First-principles data

[BLYP] tetragonal Ti2Ru2CoCuAl2 in I-4 (remark: doubtful: it includes the strain energy of another functional's geometry): formation energy = -0.6 eV per atom
[rVV10] triclinic C32H34N2O2S2 in P-1 (remark: doubtful: the cell isn't fully relaxed): formation energy = -0.2 eV per atom
[GGA-PBEsol] triclinic CdBiAsO5 in P-1: formation energy = -1.3 eV per atom
[DFT-LDA] monoclinic GeC2O4 in C2/c (remark: doubtful: it includes the strain energy of another functional's geometry): formation energy = -1.3 eV per atom
[AM05] trigonal Zr3TaIn2C2 in P3m1 (remark: doubtful: it includes the strain energy of another functional's geometry): formation energy = -0.7 eV per atom
[SevenNet-0 (machine-learned potential)] monoclinic TaPt2Se4STe in Cm: formation energy = -0.5 eV per atom
[r²SCAN+SOC] orthorhombic MgAgZn2Te4 in Ama2: formation energy = -0.5 eV per atom
[rev-vdW-DF2] orthorhombic Cu2SnC2 in Imm2: formation energy = 1.0 eV per atom
[PET-OMat-S (machine-learned potential)] cubic RuCu in Pm-3m: formation energy = 0.4 eV per atom
[HSE06 hybrid DFT] monoclinic In3PAs2 in Pm, Pm order with 50% unlike pairs: formation energy = -0.3 eV per atom
[GGA-PBEsol] trigonal Al3P2As in P3m1: formation energy = -0.5 eV per atom
[PBEsol+D3(BJ)] orthorhombic AgAuS in Ima2 (remark: doubtful: it includes the strain energy of another functional's geometry): formation energy = 0.1 eV per atom
[r2SCAN meta-GGA] Co2Ni3PtSi6 in Pm: formation energy = -0.4 eV per atom
[GGA-PBEsol] orthorhombic V2MoSn in Ama2: formation energy = -0.1 eV per atom
[SevenNet-l3i5+D3(BJ) (machine-learned potential)] tetragonal Ag5FCl4 in I4/mmm: formation energy = -0.5 eV per atom
[OFR2] monoclinic InGaAl8As4P6 in Pm (remark: doubtful: it includes the strain energy of another functional's geometry): formation energy = -0.5 eV per atom